Simulation summary

With LAK on r²SCAN geometries, we obtain for an O atom (bonded to 2 Ga and 1 Zn; 3.80 Å from the defect) at an O vacancy holding two H (charge +2; as one H on metal and a hydroxyl; the missing O was bonded to 2 In and 2 Zn; nearest metals In at 1.9 Å, In at 2.1 Å, Zn at 2.4 Å, Zn at 3.1 Å and Ga at 3.6 Å) in amorphous InGaZnO4 of low density (5.53 g/cm³) (remark: such values missed their lab check; a learned potential made the glass) a C_Q(¹⁷O) of 4.83 MHz.